DFT results

According to r²SCAN+U, LiCrVF6 (#163) has a crystallographic density Dx of 3.81 g/cm^3. At the a fit to the RPA's screening (on r²SCAN's bands) level, NaCaY2F9 (#173) shows a range-separation parameter of 1.48 Å⁻¹. According to r²SCAN, Na2HgO2 (#139) has a G of 25 GPa and a modulus of elasticity of 63 GPa. According to DD-r²SCANH, ScAlO3 (R3c) has a calculated Eg of 7.87 eV.